Simulation summary

compound, symmetry, case, method, remark, result
Sb2Te3 (antimony(III) telluride), "R-3m, rhombohedral", "tetradymite structure, uniaxial tensile stress along [10-10]", r2SCAN+rVV10, past the first instability in r2SCAN+rVV10, "transverse strain (along [-12-10], at 7.5% tensile strain) -1.4 %; transverse strain (along [-12-10], at 10% tensile strain) -1.9 %; transverse strain (along [-12-10], at 11.2% tensile strain) -2.4 %; transverse strain (along [-12-10], at 12.5% tensile strain) -2.7 %; transverse strain (along [-12-10], at 15% tensile strain) -3.2 %; transverse strain (along [-12-10], at 17.5% tensile strain) -3.5 %"
amorphous oxide of In and Zn in the atomic ratio 1:1, -, "Zn atom (bonded to 4 O; 3.54 Å from the defect) (the higher in shift of 2 such) at an O vacancy (charge +2; the missing O was bonded to 1 In and 2 Zn; nearest metals Zn at 2.0 Å, In at 2.1 Å, Zn at 2.4 Å, Zn at 3.4 Å and Zn at 3.4 Å)", r²SCAN, "not checked against measurements; a learned potential made the glass; includes a lasting rearrangement of the glass; without the cell's charged background, about 0.2 eV higher per unit of positive charge; with the core hole its sign may differ", initial-state Zn 1s binding-energy shift (relative to its element's mean in the defect-free film) -0.01 eV; initial-state Zn 1s binding-energy shift (relative to the same atom without the defect) -0.04 eV
reaction HfH(cyclo[CCHCHCHCH])CpCl* → HfH(cyclo[CCHCHCHCH])(Cp)* + Cl* on Hf/N-terminated HfN(100), -, -, r2SCAN+rVV10//rev-vdW-DF2, the same calculation in rev-vdW-DF2 missed its lab check, activation barrier from the adsorbed reactant 0.25 eV
pristine α-Al2O3(1-102), -, "etch step Cl2(g) → Cl (on 1 Al) + Cl (on 1 O) (Cl2 breaking its Cl-Cl bond), 1.22 nm² supercell", r2SCAN+rVV10, not checked against measurements, adsorption energy before reaction (negative if bound) -0.79 eV; reaction energy (from the separated reactants to the product) -0.58 eV
BAs (F-43m) with Sn on 6.25% of the B sites (2.3×10²¹ cm⁻³), -, "periodic array of neutral dopants, at the undoped r2SCAN lattice, no spin-orbit coupling", r²SCAN, not checked against measurements, number of free electrons per dopant 1
gaseous AlMeCl, -, name: chloro(methyl)aluminium, G0W0@ωB97X-D3(BJ)//ωB97X-D3(BJ), not checked against measurements, "binding energy of occupied level 7 (counted from the highest, with levels of like energy grouped) 14.5 eV; binding energy of occupied level 8 (counted from the highest, with levels of like energy grouped) 22.4 eV; binding energy of occupied level 9 (counted from the highest, with levels of like energy grouped) 24.6 eV"
NbSi2, P6222, "C migration by the interstitial mechanism, in the slowest direction, along [001]", PBEsol + harmonic transition-state theory on rescaled r2SCAN geometries and vibrations, not checked against measurements, log10 of the diffusivity in m²/s (100 °C) -21.8; log10 of the diffusivity in m²/s (400 °C) -15.0; log10 of the diffusivity in m²/s (800 °C) -11.7; activation energy of diffusion (Arrhenius slope at 400 °C) 1.15 eV; log10 of the diffusion prefactor D0 in m²/s (400 °C) -6.4
amorphous Ta50N32O18 with one added Nb atom, -, "relaxed from the largest voids, site-averaged", PBEsol on r2SCAN geometries, not checked against measurements; a learned potential made the glass; the glass settled further at some sites, solution energy (against bulk Nb) 0.11 eV
"clean GaN(10-10), with one Al atom in the nearest like top site that isn't bonded to the site", -, "reaction Ga(CH3)3(g) → Ga(CH3)2* + CH3* (dissociative adsorption; Ga(CH3)2 goes to the N atom and CH3 to the Ga atom) at two bonded surface atoms (bare Ga and bare N), 1.32 nm² cell", r2SCAN+rVV10, -, zero-point correction to the adsorption energy before reaction 0.04 eV; zero-point correction to the reaction energy (from the separated reactants to the product) 0.07 eV
atomic oxygen on Ru(10-15) at a preadsorbed ethylbenzene coverage of 1.8 nm⁻², -, "1.69 nm² cell, PhEt: ethylbenzene", rev-vdW-DF2, this method missed its lab check on clean surfaces; the clean surface's cell may differ in width, change in adsorption energy from the clean surface (positive if weaker) -0.10 eV
amorphous In-Ga oxide (In:Ga = 2:1), -, "O atom (bonded to 3 In and 1 Ga; 2.79 Å from the defect) at an O vacancy (charge +2; the missing O was bonded to 3 In and 1 Ga; nearest metals In at 2.3 Å, Ga at 2.4 Å, In at 2.5 Å, In at 3.2 Å and Ga at 3.5 Å)", r²SCAN, such values missed their lab check; a learned potential made the glass, quadrupole coupling C_Q of ¹⁷O -3.18 MHz; field-gradient asymmetry η 0.89
bare Mo(110), -, "band of the W-C stretch of C bonded to O and W (mixed with the skeletal bend at C bonded to O and W; 2 modes per cell) at the reacting site after the step W(CO)6 → W(CO)5* + CO*, 1.1 nm² cell", r2SCAN+rVV10, the product may have lower forms, mean length of the stretching bonds 2.038 Å; Cartesian force constant between the bond's two atoms (along the bond) 8.0 eV/Å²; share of the named motion in the band 49 %
short-circuited Ru(0001)/Hf0.5Zr0.5O2(111)/Ru(0001) capacitor with a polar Pca2_1 film, -, "6-cation-plane ordered-alloy film, hcp Ru electrodes strained to the film's in-plane lattice, abrupt monodomain model, P referenced to cubic fluorite, top electrode's interfacial plane replaced by Ta, polarization directed toward the top interface", RPBE on r2SCAN+rVV10 geometries, not checked against measurements; the film became distorted at an interface, out-of-plane electric field in the film (negative if it opposes the polarization) -3.3 MV/cm
gas-phase dissociative ionization e⁻ + TeCl(OtBu) → TeCl + OtBu⁺ (rearranged) + 2 e⁻, -, -, CCSD(T)//ωB97X-D3(BJ), not checked against measurements, thermochemical threshold energy at 0 K 8.35 eV
amorphous oxide of Ga and Zn in the atomic ratio 1:1, -, "Zn atom (with a share of the trapped electrons; neighbours O at 1.93, 2.13 and 2.21 Å; nearest metal Ga at 2.39 Å; 1.84 Å from the defect) at an O vacancy (charge 0; the missing O was bonded to 2 Ga and 1 Zn; nearest metals Ga at 1.4 Å, Zn at 1.8 Å, Ga at 2.0 Å, Zn at 3.1 Å and Zn at 3.2 Å)", LAK ΔSCF on r2SCAN geometries, not checked against measurements; a learned potential made the glass, core-level Zn 2p binding-energy shift (relative to its element's mean in the defect-free film) 0.05 eV
"Ge(001)-(2×1), bare except at the reaction site", -, "reaction SnH3* → SnH2* + H* (decomposition of an adsorbed fragment; the group's H moves to a surface Ge atom that is bonded to its site, and its Sn atom bonds to a surface Ge atom that is bonded to its site) at neighbouring atoms of two dimers in one row (Ge-SnH3 and Ge-H), surface cell area 2.56 nm²", r2SCAN+rVV10, not checked against measurements, "reaction energy (to the product, at the best site found) -0.68 eV"
aqueous-phase reaction of HF with SiH2(SiH3)-SiH3 (Si cluster model) that breaks the Si-Si bond, -, "associative pathway, 2 additional explicit waters, etchant concentration 1 mol/L", PBE0-D3(BJ)/SMD//B3LYP-D4, this method missed its lab check, "Gibbs energy of the reactant complex relative to the separated reactants (25 °C) 26.4 kJ/mol; Gibbs energy of the first transition state relative to the separated reactants (Si-F forms and 2 H transfers, 25 °C) 115.2 kJ/mol; Gibbs energy of the intermediate relative to the separated reactants (adduct, 25 °C) 108.4 kJ/mol; Gibbs energy of the second transition state relative to the separated reactants (Si-Si breaks and H transfer, 25 °C) 120.3 kJ/mol; Gibbs energy of the product complex relative to the separated reactants (25 °C) -26.2 kJ/mol"
reaction Ni(Me-amd)2* → Ni(Me-amd)* + Me-amd* on Al/Ni-terminated NiAl(110) precovered with 5.5 C2H5 per nm², -, "1.64 nm² cell, Me-amd: N,N'-dimethylacetamidinate", optB88-vdW//rev-vdW-DF2, "the same calculation in rev-vdW-DF2 missed its lab check on clean surfaces' barriers; the barrier may be far too high, as the path may not begin at the reactant's lowest pose; counts from the reactant's rearranged layer; the top may be too high, as its layer is in a higher form than the reactant's; the search may have missed a lower arrangement of the layer; the barrier may be far too high, as the top wasn't joined to the reactant; getting through the layer probably has a higher barrier; no saddle, as the path falls straight to the products", energy of the proposed path's top relative to the gas-phase reactant 0.09 eV
zinc blende gallium(III) phosphide, "F-43m, cubic", "vanadium on the Ga site, net magnetization 2 μB (q = 0), 3 μB (q = -1)", HISS, such values missed their lab check, vertical emission energy if radiative (electron capture at charge 0) 0.70 eV; vertical photoionization energy (electron release from charge -1) 1.12 eV; vertical emission energy if radiative (hole capture at charge -1) 1.42 eV; vertical photoionization energy (hole release from charge 0) 1.84 eV
polar orthorhombic (Pca21) ZrO2 with uncompensated vacancies on 1.56% of the O sites, -, "clamped to the polar phase's (111) plane at -2% biaxial strain, in its own lowest orientation, Zr32O63 cell", GGA-PBEsol, not checked against measurements, shortest edge of the pseudocubic cell 5.019 Å; middle edge of the pseudocubic cell 5.027 Å; longest edge of the pseudocubic cell 5.206 Å
N vacancy near the interface of SiO2 on polar Al0.25Ga0.75N surfaces, -, "3.2 Å into the Al0.25Ga0.75N from interface 2, the N face, (000-1), of Al0.25Ga0.75N against SiO2, at a site bonded to 2 Al + 2 Ga, Fermi level at the VBM of Al0.25Ga0.75N, against N2 molecules", r²SCAN, one site in one model; includes a wider rearrangement of the stack; not checked against measurements, formation energy (charge +3) 0.26 eV; formation energy (charge +2) 0.93 eV
AlN(10-10) (clean surface), -, "surface Al atom (bonded to 3 N, and to C of the adsorbate; level with the adsorbate-free surface's top heavy atom) beside intact adsorbed GaEt3, θ = 1.08 nm⁻²", HSE06 ΔSCF on r2SCAN+rVV10 geometries, "its lab check passed, but had no case like this; its calibration, in a metal, may not carry over; at best metastable, as a reacted form is lower", "core-level Al 2p3/2 binding energy (from the vacuum level of the adsorbate-free surface, calibrated to one measured line) 78.01 eV"
diffusion of the Ti self-interstitial along the coincidence interface of C54 TiSi2(001) with Si-terminated 3C-SiC(111), -, "3:7 surface cell match, 10.7° rotation, SiC strained by 1.6% and 1%, a < b < c setting", RPBE, the same calculation in r2SCAN missed its lab check; an idealized interface, "migration barrier (along [110]) 2.27 eV; migration barrier (in the plane, perpendicular to [110]) 2.27 eV"
amorphous oxide of In and Ga in the atomic ratio 1:5, -, "Ga atom (bonded to 4 O at 1.85 to 1.88 Å) (the higher in coupling of 2 such), pristine, quenched model 5", HSE06 on r2SCAN geometries, such values missed their lab check; a learned potential made the glass, quadrupole coupling C_Q of ⁷¹Ga 13.0 MHz
amorphous In-Ga-Zn oxide (In:Ga:Zn = 2:3:1), -, "Zn atom (with a share of the trapped electrons; neighbours O at 1.92, 1.93 and 1.98 Å; nearest metal Ga at 2.32 Å; 4.32 Å from the defect) at interstitial H (charge -1; as a hydroxyl; nearest metals In at 2.6 Å, Ga at 2.8 Å, In at 2.9 Å, Ga at 3.0 Å and In at 3.1 Å)", HSE06 on r2SCAN geometries, "such values missed their lab check; a learned potential made the glass; metals trap two of the electrons, and in HSE06 such forms are almost never as stable as charge +1; includes a lasting rearrangement of the glass; the sign means little, as η is near 1", quadrupole coupling C_Q of ⁶⁷Zn -9.8 MHz; field-gradient asymmetry η 0.96
*AlH(CH3)Cl → *AlH(CH3) + *Cl on Ni2Al3(10-11) (Al-terminated), -, -, harmonic transition-state theory on optB88-vdW//rev-vdW-DF2, the same calculation in rev-vdW-DF2 missed its lab check on barriers; an earlier saddle may be higher, "log10 of the forward rate constant in s⁻¹ (200 °C) 9.7; log10 of the forward rate constant in s⁻¹ (300 °C) 10.2; log10 of the forward rate constant in s⁻¹ (400 °C) 10.6; log10 of the backward rate constant in s⁻¹ (300 °C, per site at unit coverages) 9.2; log10 of the reaction probability per collision from the gas (300 °C) 0.0"
reaction Ni(iPr-amd)2* → Ni(CH3CH(CH3)NC(CH2)NCH(CH3)CH3)(iPr-amd)* + H* on Ni/Si-terminated NiSi(111) precovered with 3.9 Cl per nm², -, "1.54 nm² cell, iPr-amd: N,N'-diisopropylacetamidinate", rev-vdW-DF2, "this method missed its lab check on clean surfaces' barriers; the saddle has no imaginary mode on a rigid slab; the surface itself rearranges; the layer rearranges into a higher form than its reference, and a lower one may exist; the search may have missed a lower arrangement of the layer", energy of the transition state relative to the gas-phase reactant -0.81 eV
amorphous oxide of In and Ga in the atomic ratio 3:1, -, "O atom (of a hydroxyl; neighbours In at 2.15 Å (which has 3 O), In at 2.20 Å (6 O); H at 1.028 Å; 1.03 Å from the defect) at interstitial H (charge -1; as a hydroxyl; nearest metals In at 2.6 Å, In at 2.6 Å, In at 2.9 Å, In at 3.2 Å and In at 3.5 Å)", LAK on r2SCAN geometries, "such values missed their lab check; a learned potential made the glass; metals trap two of the electrons, and in HSE06 such forms are almost never as stable as charge +1", quadrupole coupling C_Q of ¹⁷O 6.12 MHz; field-gradient asymmetry η 0.29
"surface reaction CO2_ads → CO_ads + O_ads on RuAl(110), Al/Ru termination", -, -, rev-vdW-DF2, not checked against measurements, reaction energy (each species adsorbed separately) -1.62 eV
beta-Ga2O3, C2/m, "C on O's site next to Ti on Ga's site, charge 0, spin 1/2, on the Ga site with 6 O at a mean 2.00 Å and the O site with 3 Ga at a mean 1.87 Å, about Cs symmetry, nucleus: Ga with 4 O at 1.83 to 1.87 Å, 3.32 Å from the atom with the most spin, mean of 2 alike", DD-PBE0 on HSE06 geometries, this charge is never the stable one, quadrupole coupling eQVzz/h of ⁶⁹Ga 13.7 MHz; net spin on the atom (in its Voronoi cell) -0.001 electrons
isolated Pt adatom at a close-packed step edge of Ta(110), -, -, transition-state theory on PBEsol, the same calculation in r2SCAN+rVV10 missed its lab check on barriers, rate per path of hopping along the step's foot (25 °C) 28 s⁻¹; rate per path of hopping along the step's foot (100 °C) 4100 s⁻¹; rate per path of hopping along the step's foot (250 °C) 1.2e+06 s⁻¹; rate per path of hopping along the step's foot (400 °C) 2.8e+07 s⁻¹
amorphous GeSe2 network, -, "one Ne atom, lowest-energy solute site in one amorphous cell, centred 3.33 Å from the nearest atom of the solute-free host, minimum solute–host separation r(Ne–Se) = 3.34 Å", r2SCAN on r2SCAN+rVV10 geometries, not checked against measurements; a learned potential made the glass, "solution energy (from the free gas, negative if bound) -0.04 eV"